DFT results

Compound & Functional & Interface separation energy [J m⁻²] & Smallest cross-interface atomic separation [Å] & Interfacial dipole energy [eV] \\
\hline
AlAs (110) [F-43m] on top of AgGaS2 (101) [I-42d] & r²SCAN+rVV10 & 0.795 & 2.26 & 0.247 \\